Calculated properties

| Compound | Case | Functional | Remark | Result |
|---|---|---|---|---|
| the reaction RhCp(CO)2* → RhCp(CO)* + CO* on Rh(111) precovered with 12.7 H per nm² | 1.57 nm² cell | RPBE//rev-vdW-DF2 | - | activation barrier from the adsorbed reactant 0.19 eV; energy of the transition state relative to the gas-phase reactant -0.52 eV; energy of the transition state less that on the clean surface, both relative to the gas 0.87 eV |
| dissociation of adsorbed N2 into 2 adsorbed N atoms on Ru(0001) at a F precoverage of 11.8 nm⁻² | A = 1.02 nm² | r²SCAN+rVV10//rev-vdW-DF2 | the same calculation in rev-vdW-DF2 missed its lab check on clean surfaces' barriers | activation barrier from the adsorbed reactant 3.28 eV; reverse activation barrier from the separately adsorbed products 3.05 eV; energy of the transition state relative to the gas-phase reactant 2.92 eV; energy of the transition state less that on the clean surface, both relative to the gas 2.31 eV |
| the reaction CCHCHCCHCC* → CHCCHCC* + CHC* on Mo(110) | - | r²SCAN+rVV10//rev-vdW-DF2 | the same calculation in rev-vdW-DF2 missed its lab check | activation barrier from the adsorbed reactant 0.96 eV |